| compound | symmetry | method | remark | calculated band-gap energy [eV] |
|---|---|---|---|---|
| Mg2Bi | #139 | HSE06 | - | 0.00 |
| Ag3PdBr8 | #166 | HSE06 | - | 0.00 |
| Hf2Zr2O | #123 | r²SCAN | - | 0.00 |
| Zr4InC3 | #194 | r²SCAN | - | 0.00 |
| SbOF3 | #136 | HSE06 | - | 4.15 |
| Zr4VSe8 | #12 | HSE06 | - | 0.00 |
| Sr2MgRh4Ge3 | #115 | r²SCAN | - | 0.00 |
| CuMgInF6 | P42nm | HSE06 | - | 1.63 |
| CaLaCrSnO6 | #7 | HSE06 | - | 3.91 |
| Cu2Mg3(AsO4)3 | #15 | r2SCAN+U | - | 1.27 |
| RbBiMgTe3 | P21/m | HSE06 | - | 1.94 |
| chromium disulfide | #227 | HSE06 | - | 0.00 |
| Zr2(PO4)3 | #167 | r²SCAN | - | 0.00 |
| Rb2NaGeAs2 | #72 | HSE06 | - | 0.00 |
| TlPuSe4 | #125 | HSE06 | - | 1.56 |
| Na2CeVO4 | #10 | r2SCAN+U | - | 0.83 |
| BaScSe2F | #123 | HSE06 | - | 1.81 |
| Na4Y3CrS8 | #166 | HSE06 | - | 2.28 |
| K3Al2As3 | #11 | HSE06 | - | 2.09 |
| Na2UO2Cl4 | #12 | HSE06 | - | 4.09 |
| CaCr3O(PO4)3 | #11 | r2SCAN+U | - | 1.43 |
| Sr2FeF6 | #14 | HSE06 | - | 4.30 |
| VMoCr2 | #216 | r²SCAN | - | 0.00 |
| KCaNdCl6 | #163 | r2SCAN+rVV10 | 4f levels left out | 5.53 |
| Sr2Sn(OH)8 | #14 | HSE06 | - | 5.77 |
| Hg9O2F14 | P-3 | r2SCAN+rVV10 | - | 0.86 |
| Ba4Te3Se | #47 | r2SCAN+rVV10 | - | 1.93 |
| Sc4P3 | I-43d | r²SCAN | - | 0.00 |
| LiTlIn2I4 | #10 | HSE06 | - | 1.63 |
| C30H28S2 | #2 | HSE06 | - | 3.45 |
| rubidium disulfide | #71 | r2SCAN+rVV10 | - | 1.94 |
| AmOI | P4/nmm | HSE06 | - | 2.08 |